Computed values

According to HSE06, Mg3Y4Sn (space group R-3m, rhombohedral) (-2.4% axial strain in the [11-20] direction) has an electronic DOS in a window of about ±0.2 eV centered on the Fermi energy of 0.527 states/eV per atom.